At the r²SCAN+rVV10//rev-vdW-DF2 level, the reaction RuO(dmpd)* → RuO* + dmpd* on Ru(10-15) (dmpd: 2,4-dimethylpentadienyl) (remark: the same calculation in rev-vdW-DF2 missed its lab check) shows an activation barrier from the adsorbed reactant of 0.24 eV.

At the r²SCAN+rVV10//rev-vdW-DF2 level, the transformation of surface-bound Ti(NH)F4 into surface-bound Ti(HF)NF3 on the nitrogen/titanium-terminated (100) face of TiN (remark: the same calculation in rev-vdW-DF2 missed its lab check) shows an activation barrier from the adsorbed reactant of 1.95 eV.

At the RPBE//rev-vdW-DF2 level, scission of SiFI* into SiI* and F* on the (100) face of the δ phase of Ni2Si terminated by Ni (axes b < a < c) (remark: an adsorbate has partly split) shows an activation barrier from the adsorbed reactant of 1.36 eV.

At the r²SCAN+rVV10//rev-vdW-DF2 level, the decomposition of adsorbed C6H6 to an adsorbed CCHCHCHCHCH ring and an adsorbed hydrogen atom on Mo(111) (remark: the same calculation in rev-vdW-DF2 missed its lab check) shows an activation barrier from the adsorbed reactant of 1.14 eV and an energy of the transition state relative to the gas-phase reactant of -1.13 eV.